{"formula": "KScSe2", "case": "(11-20) film, about 14 Å thick (on the ordered crystal's own axes), with Cs for the outermost K", "xc": "DFT (PBEsol)", "average nearest-neighbor distance ⟨dNN⟩ [Å]": 2.771, "z_max − z_min of the atomic positions [Å]": 13.86, "distance from a substituent to the closest unsubstituted atom of the slab [Å]": 3.399}
{"formula": "TaCr2S6", "sg": "P-31m", "xc": "r2SCAN+D3(BJ)", "density of states N(E) averaged over approximately EF ± 0.4 eV [states/eV per atom]": 0.378, "spin polarization around the Fermi energy [%]": 75.43, "maximum local spin moment [Bohr magnetons]": 2.822}
{"formula": "Y3PdZn3Ge2", "sg": "P-62m", "xc": "r2SCAN+D3(BJ)", "formation enthalpy [eV per atom]": -0.84}
{"formula": "AgCuS6", "sg": "P-1", "case": "neutral Ag-on-Cu antisite, 32-atom cell", "xc": "rVV10", "density of states N(E) averaged over approximately EF ± 0.4 eV [states/eV per atom]": 0.327}